With DFT (r2SCAN), we obtain for Ga-III(110) surface (space group I4/mmm, No. 139) (18.0 Å thick film) a mean nearest-neighbour distance of 2.795 Å, a geometric slab thickness excluding atomic radii of 15.88 Å and a min. internuclear distance of 2.782 Å.
Calculations on the (100) surface of rutile VO2 (space group P42/mnm) (9.1 Å film) with DFT (r2SCAN) yield a density of states N(E) averaged over approximately E_F ± 0.2 eV of 0.372 states/eV per atom, a spin polarisation near the Fermi level of 100 % and a highest spin moment of any atom of 1.455 Bohr magnetons.
With DFT (PBEsol), we obtain for Mg9CdAu6 (space group P-6, No. 174) (two solute atoms near each other) a density of states N(E) averaged over approximately E_F ± 0.4 eV of 0.325 states/eV per atom and a defect pairing energy (negative when pairing is favourable) of 0.089 eV.
Calculations on the neutral point defect V_Nb (4-fold site) in Nb5Si2P (space group Fmmm, No. 69) (32-atom cell, μ_i = μ_i(pure element)) with WC (remark: doubtful: it includes the strain energy of another functional's geometry) yield an E_form of 2.06 eV.
Calculations on the neutral point defect V_Ta (site 3 of 3) in Ta3W3Mo (space group Cm, No. 8) (28-atom cell, μ_i = μ_i(pure element)) with DFT (r2SCAN) yield an E_form of 4.05 eV.
With DFT (PBEsol), we obtain for PtAl3(100) surface (space group Pnma, No. 62) (3.4 Å thick film) a WF of 4.58 eV.
With hybrid DFT (HSE06), we obtain for a neutral Ag vacancy (12-fold site) in Sc3Ag4Ge2 (space group P31m) (27-atom cell) a density of states N(E) averaged over approximately E_F ± 0.4 eV of 0.400 states/eV per atom.
With BEEF-vdW, we obtain for the point defect Cd_Y in YB4 (space group P4/mbm, No. 127) (sublattice concentration 1/8) (remark: doubtful: it includes the strain energy of another functional's geometry) a ΔE_sub of 4.82 eV.